Simulation summary

bare Cu(100), surface Cu atom (bonded to 8 Cu, and to 2 C and Co of the adsorbate; 0.1 Å above the adsorbate-free surface's top heavy atom) beside the adsorbed product of the step CoCp(CO)2 → Co(C5H5)(CO)* + CO*, coverage 0.99 per nm²
functional: RPBE ΔSCF on r²SCAN+rVV10 geometries
remark: its lab check passed, but had no case like this; the product may have lower forms
EB(Cu 2p3/2) (EF = 0, calibrated to one experimental line): 932.73 eV
Cu 2p3/2 core-level shift with respect to the substrate line: -0.08 eV